[MACE-MPA-0 (machine-learned potential)] ScCu4P2(11-20) (#166), 7.8 Å film: surface energy = 1.0 J/m²
[SevenNet-l3i5 (machine-learned potential)] Li2O (Fm-3m), Sn substituting for Li, 1 in 16: substitution energy = 4.6 eV
[r²SCAN] Ga2AlB3As6 (#8), neutral boron self-interstitial (B_i), 48-atom cell: net spin moment of the cell = 0.997 μB, largest spin moment on one atom = 0.180 μB
[rVV10] SrPb2O2Cl2 (#12), nanosheet, 1 layer: mean electron mass = 0.51 electron masses